{"compound": "the reaction SiH2Cl2* → SiHCl2* + H* on Si-terminated Mo3Si(110) precovered with 3.7 PF3 per nm²", "system": "1.35 nm² cell", "method": "rev-vdW-DF2", "remark": "not checked against measurements; the layer rearranges into a higher form than its reference, and a lower one may exist; an adsorbed state may be short-lived", "reaction energy (each species adsorbed separately) [eV]": -0.24}
{"compound": "glassy HfAl2O5", "system": "reaction Hf-O + HCl → Hf-Cl + H-O of one molecule with one Hf-O bond, at one 2.3 Å bond picked for a low transition state, with the attacked Hf bonded to 7 O, and the leaving O to 2 Al and 1 Hf at angles of 99° and 128° to the bond", "method": "rev-vdW-DF2 on r2SCAN+rVV10 geometries", "remark": "the same calculation in r2SCAN+rVV10 missed its lab check on reaction energies; a learned potential made the glass; other bonds change too; the search is unsure in glasses with a metal; the molecule falls apart with no barrier; the attacked bond doesn't fully break; includes a lasting rearrangement of the glass", "reaction energy (from the free gas and the empty glass, negative if favourable) [eV]": -0.28}
{"compound": "reaction SiF* → F* + Si* on Si-terminated tetragonal WSi2(112) precovered with 4.8 Cl per nm²", "system": "1.24 nm² cell", "method": "r2SCAN+rVV10//rev-vdW-DF2", "remark": "not checked against measurements; the surface itself rearranges; the layer rearranges into a higher form than its reference, and a lower one may exist", "reaction energy (each species adsorbed separately) [eV]": 0.17}
{"compound": "reaction dmbd* → CH3C(CH)C(CH2)CH3* + H* on Al/Ru-terminated RuAl(110)", "system": "dmbd: 2,3-dimethylbutadiene", "method": "rev-vdW-DF2", "remark": "not checked against measurements", "reaction energy (each species adsorbed separately) [eV]": -0.06}